[hybrid DFT (HSE06)] ordered Cd0.25Hg0.75Se0.5Te0.5(11-20) surface in R3m, 11.2 Å slab: electron affinity χ = 4.40 eV
[rev-vdW-DF2] ordered WSe0.5Te1.5 in P21/m, ultrathin sheet, 1 ML (remark: doubtful): electron affinity χ = 3.92 eV
[sX-LDA] Rb2Te5(110) surface in C2/m, 6.7 Å slab: electron affinity χ = 2.78 eV
[r2SCAN+rVV10] B2CS(110) surface in I-42d, 5.8 Å slab: electron affinity χ = 4.13 eV
[hybrid DFT (HSE06)] Cu2MoBr6, ultrathin sheet: electron affinity χ = 6.06 eV
[DFT (r2SCAN)] ordered PbSe0.75Te0.25(110) surface in P4/mmm, 9.3 Å slab: electron affinity χ = 3.72 eV
[DFT (r2SCAN)] manganous carbonate(010) surface in P2/c, 14.3 Å slab (remark: not the ground state): electron affinity χ = 2.91 eV
[vdW-DF2] rhombohedral barium bismuth oxide(11-20) surface, 9.3 Å slab: electron affinity χ = 4.72 eV
[PBEsol+D3(BJ)] wurtzite-derived Mg2SbN3(110) surface, 10.2 Å slab: electron affinity χ = 4.01 eV
[vdW-DF-C09] marrite (AgPbAsS3), (001)-oriented surface, 3.6 Å slab: electron affinity χ = 3.57 eV
[HISS] MgZn2P2(11-20) surface in P-3m1, 7.8 Å slab: electron affinity χ = 3.23 eV
[HISS] Sn2O3 in C2/m, sheet, 1 layer: electron affinity χ = 3.02 eV
[PBEsol+D3] Mg2CdSe2Te in Cmc21, (100) surface, 13.0 Å film: electron affinity χ = 3.51 eV
[HSE03] MgMoF6 in C2/m, ultrathin sheet, 1 ML: electron affinity χ = 5.55 eV
[DFT (LDA)] TlCrO2Cl2 in Pmm2, ultrathin sheet, 1 ML (remark: doubtful): electron affinity χ = 5.88 eV
[LAK] Ge3SeTe2(11-20) surface in P3m1, 6.1 Å slab: electron affinity χ = 4.19 eV
[DFT-PBEsol] LaRhAsF(101) surface in P4/nmm, 7.3 Å slab: electron affinity χ = 2.64 eV
[DFT-PBEsol] monoclinic wolframite scandium orthoniobate(110) surface, 11.0 Å slab: electron affinity χ = 3.60 eV
[HSE12+SOC] SnGe2(100) surface in I-4m2, hydrogen-terminated film, 6.3 Å thick (remark: doubtful: this k-mesh is coarse for a metal): electron affinity χ = 3.33 eV
[hybrid DFT (HSE06)] Cu2ZnSiSSe3 in Cm, (010) surface, 11.5 Å film: electron affinity χ = 3.85 eV
[DFT (r2SCAN)] ordered Ba0.5Sr0.5MgBi2(100) surface in I4mm, 4.6 Å slab: electron affinity χ = 3.64 eV
[DFT (LDA)] aluminum orthoarsenate(100) surface in Cmmm, 6.0 Å slab: electron affinity χ = 8.19 eV
[hybrid DFT (HSE06)] hexagonal Gd2O3 in P-3m1, (11-20) surface, 7.4 Å film: electron affinity χ = 1.26 eV; vs experiment: Gd2O3 (Ia-3): electron affinity 2.5 eV
[DFT (LDA)] CdPbO3(0001) surface in R-3, 10.0 Å slab: electron affinity χ = 5.96 eV